Calculated properties

When the aqueous equilibrium [WO3(OH)]⁻ + C2H4O3 ⇌ [WO2(C2H2O3)(OH)]⁻ + H2O (ligand, in any protonation state: glycolate) is calculated with DLPNO-CCSD(T)/CBS//B3LYP-D4 plus ωB97M-V/SMD solvation with no outer waters (remark: not checked against measurements, and ωB97M-V/SMD's mean absolute error on binding constants is 9.3 log units), the log K at 25 °C is 5.4.
We ran ωB97M-V/SMD//B3LYP-D4 with 12 explicit outer waters on the aqueous equilibrium [HfF3(OH)(H2O)2] + HF + H2O ⇌ [HfF4(H2O)4] (remark: not checked against measurements, and ωB97M-V/SMD's mean absolute error on binding constants is 2.5 log units) and found that its log K at 25 °C is 5.9 and its standard Gibbs energy of reaction (Δ_rG°) at 25 °C is -33.5 kJ mol⁻¹.
When the displacement of 3 H2O from [Hf(OH)2(H2O)6]²⁺(aq) by C6H6O3(aq) to form [Hf(C6H5O3)(OH)(H2O)4]²⁺(aq) (ligand, in any protonation state: maltolate) is calculated with r²SCAN-D4/SMD//B3LYP-D4 with no outer waters (remark: not checked against measurements, and ωB97M-V/SMD's mean absolute error on binding constants is 9.3 log units), the log K at 25 °C is 11.3.
We ran ωB97M-V/SMD//B3LYP-D4 with 12 explicit outer waters on the aqueous equilibrium [MoO3(C6H4O2)]²⁻ + C6H6O2 ⇌ [MoO2(C6H4O2)2]²⁻ + H2O (ligand, in any protonation state: catecholate) (remark: not checked against measurements, and ωB97M-V/SMD's mean absolute error on binding constants is 2.5 log units) and found that its log K at 25 °C is 5.5 and its standard Gibbs energy of reaction (Δ_rG°) at 25 °C is -31.5 kJ mol⁻¹.
We ran PBE0-D3(BJ)/SMD//B3LYP-D4 with no outer waters on the aqueous ligand exchange reaction [Hf(OH)6]²⁻ + C6H5NO2 → [Hf(C6H4NO2)(OH)5]²⁻ + H2O (ligand, in any protonation state: picolinate) (remark: not checked against measurements, and ωB97M-V/SMD's mean absolute error on binding constants is 9.3 log units) and found that its log K at 25 °C is 5.6.
When the aqueous equilibrium [Sb(OH)6]⁻ + C2H2O4 ⇌ [Sb(C2O4)(OH)4]⁻ + 2 H2O (ligand, in any protonation state: oxalate) is calculated with ωB97M-V/SMD//B3LYP-D4 with 12 explicit outer waters plus a DLPNO-CCSD(T) correction found without them (remark: not checked against measurements, and ωB97M-V/SMD's mean absolute error on binding constants is 2.5 log units), the log K at 25 °C is 8.1.
We ran ωB97M-V/SMD//B3LYP-D4 with 12 explicit outer waters on the aqueous equilibrium [Hf(OH)4(H2O)2] + C5H9NO4 ⇌ [Hf(C5H7NO4)(OH)2(H2O)2] + 2 H2O (ligand, in any protonation state: L-glutamate) (remark: not checked against measurements, and ωB97M-V/SMD's mean absolute error on binding constants is 2.5 log units) and found that its log K at 25 °C is 7.3 and its standard Gibbs energy of reaction (Δ_rG°) at 25 °C is -41.5 kJ mol⁻¹.
We ran r²SCAN-D4/SMD//B3LYP-D4 with no outer waters on the ligand exchange [WO(OH)3(H2O)2] + C2H2O4 → [WO(C2O4)(OH)(H2O)2] + 2 H2O in water (ligand, in any protonation state: oxalate) (remark: not checked against measurements, and ωB97M-V/SMD's mean absolute error on binding constants is 9.3 log units) and found that its log K at 25 °C is 9.5.
When the substitution equilibrium [Sn(OH)6]²⁻ + C6H8O7 ⇄ [Sn(C6H5O7)(OH)3]²⁻ + 3 H2O in aqueous medium (ligand, in any protonation state: citrate) is calculated with r²SCAN-D4/SMD//B3LYP-D4 with no outer waters (remark: not checked against measurements, and ωB97M-V/SMD's mean absolute error on binding constants is 9.3 log units), the log K at 25 °C is 25.8.
When the aqueous equilibrium [Hf(OH)6]²⁻ + C2H6O2 ⇌ [Hf(C2H5O2)(OH)5]²⁻ + H2O (ligand, in any protonation state: ethylene glycol) is calculated with ωB97M-V/SMD//B3LYP-D4 with 12 explicit outer waters (remark: not checked against measurements, and ωB97M-V/SMD's mean absolute error on binding constants is 2.5 log units; a structure keeps a stray imaginary mode), the log K at 25 °C is 1.3 and the standard Gibbs energy of reaction (Δ_rG°) at 25 °C is -7.3 kJ mol⁻¹.
We ran ωB97M-V/SMD//B3LYP-D4 with 12 explicit outer waters plus a DLPNO-CCSD(T) correction found without them on the aqueous ligand exchange reaction [TiO(OH)4]²⁻ + C6H5NO2 → [TiO(C6H4NO2)(OH)3]²⁻ + H2O (ligand, in any protonation state: picolinate) (remark: not checked against measurements, and ωB97M-V/SMD's mean absolute error on binding constants is 2.5 log units) and found that its log K at 25 °C is 7.3.
When the formation of [TeF4(H2O)] from [TeF3(OH)] and HF in aqueous solution is calculated with PBE0-D3(BJ)/SMD//B3LYP-D4 with no outer waters (remark: not checked against measurements, and ωB97M-V/SMD's mean absolute error on binding constants is 9.3 log units), the log K at 25 °C is 0.8.
We ran r²SCAN-D4/SMD//B3LYP-D4 with 12 explicit outer waters on the substitution equilibrium [Hf(OH)6]²⁻ + C4H6O5 ⇄ [Hf(C4H3O5)(OH)3]²⁻ + 3 H2O in aqueous medium (ligand, in any protonation state: L-malate) (remark: not checked against measurements, and ωB97M-V/SMD's mean absolute error on binding constants is 2.5 log units; a structure keeps a stray imaginary mode) and found that its log K at 25 °C is 12.2.
When the formation of [MoO(C2H3O2)(OH)2(H2O)2] from [MoO(OH)3(H2O)] and C2H4O2 in aqueous solution (ligand, in any protonation state: acetate) is calculated with LC-ωPBE-D3(BJ)/SMD//B3LYP-D4 with no outer waters (remark: not checked against measurements, and ωB97M-V/SMD's mean absolute error on binding constants is 9.3 log units), the log K at 25 °C is -0.4.
When the aqueous-phase addition reaction [WO4]²⁻ + C6H6O → [WO3(C6H5O)(OH)]²⁻ (ligand, in any protonation state: phenolate) is calculated with ωB97M-V/SMD//B3LYP-D4 with 12 explicit outer waters (remark: not checked against measurements, and ωB97M-V/SMD's mean absolute error on binding constants is 2.5 log units), the log K at 25 °C is -3.2 and the standard Gibbs energy of reaction (Δ_rG°) at 25 °C is 18.2 kJ mol⁻¹.